DD-PBE0 on HSE06 geometries predicts that the Nb_Hf-Ba_Hf associate in monoclinic HfO₂ [P2₁/c, No. 14] (charge -2, spin 1/2, about C1 symmetry, nucleus: O with 1 Hf at 1.99 Å, 1 Nb at 1.99 Å and 1 Ba at 2.55 Å, 1.99 Å from the atom with the most spin) (remark: the sign means little, as η is near 1) has a ¹⁷O quadrupole coupling constant of -2.12 MHz. r²SCAN on HSE06 geometries predicts that the point defect Pd_Al in α-Al₂O₃ (charge -1, spin 1, about C3 symmetry, nucleus: O with 3 Al at 1.81 to 1.95 Å and 1 Pd at 2.18 Å, 2.18 Å from the atom with the most spin, mean of 6 alike) has a ¹⁷O quadrupole coupling constant of 2.07 MHz and a Voronoi atomic spin population ρ of 0.102 electrons.